Computed values

| Crystal | Symmetry | System | Functional | Remark | E_f [eV] |
|---|---|---|---|---|---|
| La2CoCuO6 | R-3 | neutral Co-on-Cu antisite, 40-atom cell, from the pure elements | r²SCAN | doubtful: the cells may be in different spin or electronic states, so their differences needn't come from the stated change | -1.33 |
| uranium rhenium silicide (U4Re7Si6) | Im-3m | neutral uranium vacancy, supercell size: 34 atoms, reference: pure elements | r2SCAN+D3(BJ) | - | 4.18 |